Simulation summary

We ran RPBE on rescaled r2SCAN geometries on a free-standing 3.02 nm thick (0001) film of MoP [P-6m2] (19 atomic layers, both faces Mo-terminated, with 5.5 F atoms/nm² adsorbed in an ordered layer on the top face) and found that its DOS at EF per conductor atom is 0.598 states/(eV atom). When randomly placed Mg atoms on Al sites in RhAl [Pm-3m] (6.1 per 100 lattice sites, or 12% of the Al sites) is calculated with PBEsol, the N(EF) is 0.13 states/(eV atom). We ran r²SCAN on a free-standing 0.68 nm thick (11-20) film of Ru [P63/mmc] (5 atomic layers, with 5 F atoms/nm² adsorbed in an ordered layer on the top face) (remark: magnetic here, unlike the bulk, perhaps spuriously; functionals differ widely on its moments) and found that its DOS at EF per conductor atom is 1.14 states/(eV atom). When a free-standing 0.59 nm diameter [100] nanowire of AuAl2 [Fm-3m] (9 atoms per repeat, as Al6Au3) is calculated with RPBE on rescaled r2SCAN geometries (remark: partly reconstructed from the ideal cut; run without spin, though it may be magnetic), the N(EF) is 0.758 states/(eV atom). We ran PBEsol on a free-standing 1.21 nm thick (100) film of Ni [Fm-3m] (7 atomic layers) and found that its N(EF) is 1.64 states/(eV atom). We ran r²SCAN on a self-supporting film (orientation (100), thickness 1.94 nm) of iridium monosilicide [#62] (slab of 21 atomic layers cleaved to leave Si 1.00 Å above the underlying Ir plane on each face) and found that its N(EF) is 0.391 states/(eV atom). When random substitution of rhodium by ruthenium in elemental rhodium [#225] (25.0 for every 100 atomic sites of the perfect crystal) is calculated with r2SCAN on PBEsol geometries, the N(EF) is 1.1 states/(eV atom). When a self-supporting film (orientation (111), thickness 1.16 nm) of tantalum(IV) carbide [#225] (9 atomic layers, symmetric Ta termination) is calculated with RPBE on rescaled r2SCAN geometries, the N(EF) is 0.411 states/(eV atom). We ran r²SCAN on a self-supporting film (orientation (10-11), thickness 0.67 nm) of titanium [#194] (6 atomic planes, both surfaces ending in Ti 0.37 Å above the adjacent plane as cut) (remark: magnetic here, unlike the bulk, perhaps spuriously; functionals differ widely on its moments) and found that its N(EF) is 0.818 states/(eV atom). We ran PBEsol + non-self-consistent spin-orbit coupling on rescaled r2SCAN geometries on a self-supporting film (orientation (111), thickness 2.96 nm) of elemental tantalum [#229] (thickness of 31 atomic planes) (remark: functionals differ widely on its moments) and found that its N(EF) is 1.33 states/(eV atom). When random substitution of silicon by fluorine in titanium monosilicide [#62] (Si-site fraction 12%, overall site fraction 6.2/100) is calculated with r2SCAN on PBEsol geometries (remark: many defects may have changed form on relaxing), the N(EF) is 0.44 states/(eV atom). We ran LDA on PBEsol geometries on randomly placed Sn atoms on Al sites in CuAl2 [I4/mcm] (24.8 per 100 lattice sites, or 37% of the Al sites) and found that its N(EF) is 0.28 states/(eV atom).